Formula & Symmetry & Case & Theory & Remark & Result \\
\hline
RuPt2AuAl2 & P-4m2 & on the lattice of RuPt2CuAl2 & PBEsol & - & density of states within about 0.2 eV of the Fermi level 0.635 states/eV per atom; Drude plasma energy (mean over directions) 3.196 eV; Drude plasma energy (in the basal plane) 3.643 eV; Drude plasma energy (along c) 2.027 eV; resistivity times mean free path, ρλ (mean over directions) 19.15 10⁻¹⁶ Ω m²; resistivity times mean free path, ρλ (in the basal plane) 14.98 10⁻¹⁶ Ω m² \\
RhScBr$_6$ & C2, #5 & at the lattice parameters of RhAlBr$_6$ & HSE06+D3 & - & theoretical band gap 2.98 eV \\
PdSnSe$_2$ & R-3m, #166 & - & WC & without LO-TO splitting & highest zone-center phonon 151 cm-1 \\
YAgCuIn & F-43m, #216 & - & LDA & without LO-TO splitting & highest zone-center phonon 182 cm-1 \\